We ran PBEsol on ordered ZnGa0.5Al0.5 (space group C2/m) and found that its calculated energy gap is 0.00 eV.